Calculated properties

- Ag at the coincidence interface of Mo(110) with N-terminated TiN(111), one solute atom per 0.98 nm², matched at 14:13 surface cells, rotated by 0.8°, TiN strained by 0.2% and -2.7%: RPBE (remark: not checked against measurements; an idealized interface, with no sites tried inside the TiN) solute segregation energy to the lowest-energy site from a substitutional site in bulk Mo (negative if bound) -0.50 eV
- lead at the Σ5 (210)[001] symmetric tilt grain boundary in bcc molybdenum, substituting for Mo 0.3 Å from the boundary plane, one solute atom per 0.89 nm²: r2SCAN (remark: this method missed its lab check) impurity segregation energy with respect to the substitutional position in bulk Mo (negative = attractive) -0.68 eV